Calculated properties

Formula & System & Method & Remark & Optical permittivity along a & Optical permittivity along b & Optical permittivity along c \\
\hline
anatase-type TiO$_2$ containing 1 oxygen vacancy and 2 Ti-site In for every 12 formula units & lowest-energy config. found, stress σ = 0, s.g. P1, ideal anatase axes a ≤ b & DFT-LDA & the same calculation in PBEsol on the r2SCAN+rVV10 structure missed its lab check & 6.01 & 5.53 & 5.58 \\
TiO$_2$:Al (rutile, 2 Al_Ti + 1 V_O in 8 f.u.) & IrO$_2$-clamped (110) epitaxial film, most stable arrangement identified, space group Cm, ideal rutile axis convention with a ≤ b & PBEsol on r2SCAN+rVV10 geometries & this method missed its lab check & 5.71 & 5.71 & 6.10 \\
anatase polymorph of TiO$_2$ with substitution of 1 Ti by In and 1 O by Cl in every 8 formula units & lowest-energy arrangement identified, unstressed, Cm, a ≤ b in the ideal anatase setting & GGA-PBEsol & the same calculation in PBEsol on the r2SCAN+rVV10 structure missed its lab check; functionals give different forms of the anatase cell; its symmetry isn't settled & 5.85 & 5.08 & 5.38 \\
anatase TiO2 with 1 Al for Ti and 1 interstitial Li in 16 formula units & lowest arrangement found, stress-free, space group C2, the ideal anatase cell's axes a ≤ b & DFT-LDA & the same calculation in PBEsol on the r2SCAN+rVV10 structure missed its lab check & 6.58 & 6.58 & 6.02 \\
Sr$_3$Hf$_2$O$_7$ in the Ruddlesden-Popper structure & unstressed polar Cmc2₁ phase, ideal Ruddlesden-Popper axes with a ≤ b & PBEsol on r2SCAN+rVV10 geometries & this method missed its lab check & 4.22 & 4.22 & 4.20 \\
B1 MgO with 3 substitutional Be on the Mg sublattice per 16-formula-unit supercell & space group P1, single quasi-random configuration, relaxed stress-free cell, referred to pseudocubic axes a ≤ b ≤ c & GGA-PBEsol & the same calculation in PBEsol on the r2SCAN+rVV10 structure missed its lab check & 3.21 & 3.23 & 3.18 \\
Ba$_3$Zr$_2$O$_7$ in the Ruddlesden-Popper structure & (001) film at +2% biaxial strain, space group Cmcm, the ideal Ruddlesden-Popper cell's axes a ≤ b & DFT-LDA & the same calculation in PBEsol on the r2SCAN+rVV10 structure missed its lab check; its symmetry isn't settled & 4.64 & 4.64 & 4.73 \\
perovskite (CaTiO$_3$)_8 cell with N occupying 1 and F occupying 1 of the O positions & most stable configuration found, fully relaxed, P1 symmetry, pseudocubic a ≤ b ≤ c & GGA-PBEsol & the same calculation in PBEsol on the r2SCAN+rVV10 structure missed its lab check & 6.10 & 6.12 & 5.98 \\